Task: estimate the r2SCAN+U result for CaLaFeCrO6 (Pc).
Answer: mean electron mass 17.00 electron masses

Task: estimate the r2SCAN+rVV10 result for C10H12O4 (P21/c).
Answer: mean electron mass 36.00 electron masses

Task: estimate the r2SCAN+rVV10 result for C17H15N7O (P-1).
Answer: mean electron mass 4.10 electron masses

Q: What does r2SCAN meta-GGA give for SrTcF6 (R-3)?
A: The mean electron mass is 7.80 electron masses.

Q: What does r2SCAN+rVV10 give for C10H8O4N6 (P-1)?
A: The mean electron mass is 2.50 electron masses.

Q: What does r2SCAN+rVV10 give for C7H9AgF4O4S2 (P-1)?
A: The mean electron mass is 14.00 electron masses.

Task: estimate the r2SCAN meta-GGA result for FeTeS (Pmn21).
Answer: mean electron mass 0.80 electron masses

Task: estimate the r2SCAN meta-GGA result for MnTeS (F-43m).
Answer: mean electron mass 1.10 electron masses

Task: estimate the r2SCAN meta-GGA result for rutile SnO2.
Answer: mean electron mass 0.22 electron masses
In experiments on it, the electron mass is 0.3 m_e (density-of-states).

Q: What does r2SCAN meta-GGA give for Li2PuO4 (Pnma)?
A: The mean electron mass is 5.00 electron masses.

Task: estimate the r2SCAN+rVV10 result for K2VS3 (P-1).
Answer: mean electron mass 3.40 electron masses

Q: What does r2SCAN+rVV10 give for C10H11AuIN3 (P-1)?
A: The mean electron mass is 4.50 electron masses.

Task: estimate the r2SCAN meta-GGA result for Fr3(HSeO4)(SeO4) (Cm).
Answer: mean electron mass 0.49 electron masses

Q: What does r2SCAN+rVV10 give for C20H8N2S4 (P21)?
A: The mean electron mass is 5.30 electron masses.

Task: estimate the r2SCAN+rVV10 result for HgAlSeBr (P3m1).
Answer: mean electron mass 0.34 electron masses

Q: What does r2SCAN+U give for MnAsO4·H2O (C2/c)?
A: The mean electron mass is 6.20 electron masses.